Simulation summary

Formula  Space group  Case  Method  Result
K2OHBr(0 1 2)  No. 11  KHBr-terminated, with O beneath  DFT (r2SCAN)  energy of occupied surface states above the valence band maximum 0.12 eV; scalar surface stress ½ Tr f (positive if tensile) 0.2 N/m
Ni2WC8N8(2 1 1)  No. 140  C-terminated, with N, C and C beneath  DFT (r2SCAN)  energy of occupied surface states above the valence band maximum 0.20 eV; unoccupied surface-state position below the conduction band edge 0.83 eV; scalar surface stress ½ Tr f (positive if tensile) 0.6 N/m